First-principles data

## hydroxylated α-cristobalite SiO2(101) (single silanols, 4.9 OH/nm²), surface O atom (bonded to H and Si, and to Zr of the adsorbate; level with the adsorbate-free surface's top heavy atom) beside reacted Zr(OiPr)4 (turned into C12H29O4Zr (with H from the slab, on O)), coverage = 0.61/nm2
PBEsol ΔSCF on r2SCAN+rVV10 geometries results
remark: its lab check passed, but had no case like this; other products may be lower
O 1s core ionization energy (relative to the vacuum level of the surface with no adsorbate, calibrated using one experimental peak): 538.76 eV
XPS chemical shift of O 1s from the substrate component: 0.82 eV